Calculated properties

Crystal, System, Method, Remark, ν_O-H (harmonic) [cm⁻¹], O–H bond length [Å], Bader charge of the hydrogen atom [e]
interstitial hydrogen in low-density amorphous InGaZnO4 (5.24 g/cm³), "-1 charge state, Zn–OH–In hydroxyl, d(Zn–O) = 1.96 Å, d(In–O) = 2.16 Å, d(H···O) = 2.0 Å to the next O", r2SCAN, a learned potential made the glass; this method's wavenumbers just missed their lab check, 3519, 0.976, 0.59
interstitial H in amorphous Ga-Zn oxide (Ga:Zn = 1:1), "charge -1, as a hydroxyl whose O is bonded to Zn at 2.00 Å, Zn at 2.03 Å, Zn at 2.04 Å, with the next O 1.58 Å from H", r2SCAN, a learned potential made the glass; this method's wavenumbers just missed their lab check, 3094, 0.996, 0.62
hydrogen interstitial (H_i) in a-In-Ga-Zn-O with In:Ga:Zn = 1:3:2, "q = +1, O–H configuration, O bonds to Ga/Zn/In of 1.91/2.02/2.53 Å, second-shortest H–O distance 2.18 Å", r2SCAN, a learned potential made the glass; this method's wavenumbers just missed their lab check, 3569, 0.975, 0.61
H_i in a-In-Zn-O (In:Zn = 1:2), "q = +1, H attached to an O that binds Zn at 1.99 Å, Zn at 2.13 Å and In at 2.29 Å, with the second-nearest O 1.83 Å from H", r2SCAN, a learned potential made the glass; this method's wavenumbers just missed their lab check, 3274, 0.989, 0.62